* monoclinic ZrSc2Cs2Te6 [C2/m]: r²SCAN+rVV10 mean Bader basin volume V_Bader of Cs 39.4 Å3, mean Bader basin volume V_Bader of Sc 11.9 Å3, mean Bader basin volume V_Bader of Zr 15.2 Å3, mean Bader basin volume V_Bader of Te 45.9 Å3
* monoclinic LiSO3F [C2/m]: r²SCAN+SOC spin-orbit-induced spin splitting in the valence band 0.00 meV, k-linear spin-splitting coefficient of the valence band 0.00 eV Å, spin splitting of the conduction band 0.00 meV, CB spin-splitting coefficient α 0.00 eV Å
* tetragonal Al2Cu4MnSc [P4/mmm]: r2SCAN scandium electric field gradient (Vzz) -0.85 ×10²¹ V/m², quadrupole asymmetry parameter for scandium 0.00, absolute value of the nuclear quadrupole coupling constant of scandium 4.53 MHz, maximum scandium nuclear quadrupole resonance (NQR) frequency 0.970 MHz, manganese electric field gradient (Vzz) 1.16 ×10²¹ V/m², quadrupole asymmetry parameter for manganese 0.00
* HfMn3Rh4 [Im-3m]: r2SCAN modulus of the Hf atomic spin moment with SO coupling 0.17 Bohr magnetons, modulus of the Mn atomic spin moment with SO coupling 3.93 Bohr magnetons, modulus of the Rh atomic spin moment with SO coupling 0.52 Bohr magnetons, total spin moment (SOC included) 13.47 μB per formula unit